Formula, Case, Theory, Remark, Result
substitutional Cl on one Si site 0.6 Å below the Si-terminated C54-TiSi2(111) surface, "cell edges a₀ < b₀ < c₀, Cl sits off the site in the optimized structure", r2SCAN+rVV10 on rescaled rev-vdW-DF2 geometries, the same calculation in rev-vdW-DF2 missed its lab check on pure metals; the clean surface is partly reconstructed, "substitution energy of Cl for Si (Cl referenced to gas-phase HCl minus ½ H2, Si to solid Si) -0.80 eV; impurity segregation energy, E(this site) − E(same site type 4.4 Å deep) -2.96 eV"
Ge in place of one Rh atom 2.2 Å below the stepped Rh(211) surface, -, BEEF-vdW on rescaled rev-vdW-DF2 geometries, the same calculation in rev-vdW-DF2 missed its lab check on pure metals, "formation energy of substitutional Ge on the Rh site (referenced to the elemental solids) -0.99 eV; impurity segregation energy, E(this site) − E(same site type 4.5 Å deep) -0.38 eV"
one nickel atom replacing a host atom in the outermost atomic plane of the stepped (321) face of molybdenum, -, RPBE on rescaled rev-vdW-DF2 geometries, the same calculation in rev-vdW-DF2 missed its lab check on pure metals, "substitution energy E_sub (Ni from FM bulk Ni, Mo to bulk Mo) -0.43 eV; impurity segregation energy, E(this site) − E(same site type 4.0 Å deep) -1.23 eV"
tetragonal MoSi2(110) surface (Mo/Si-terminated) containing one O-on-Si point defect at a depth of 2.3 Å, -, r2SCAN+rVV10 on rescaled rev-vdW-DF2 geometries, the same calculation in rev-vdW-DF2 missed its lab check on pure metals, "E_sub (O from H2O(g) − H2(g), Si to Si(s)) 3.64 eV; impurity segregation energy, E(this site) − E(same site type 4.5 Å deep) -0.27 eV"
one Sb dopant at a first-layer Ru lattice site of the Ru(10-10) slab, -, r2SCAN+rVV10 on rescaled rev-vdW-DF2 geometries, the same calculation in rev-vdW-DF2 missed its lab check on pure metals, "Sb-on-Ru defect formation energy E_f (chemical potentials: gas-phase SbH3 − 3/2 H2 for Sb, elemental solid for Ru) -3.52 eV; impurity segregation energy, E(this site) − E(same site type 4.6 Å deep) -3.08 eV"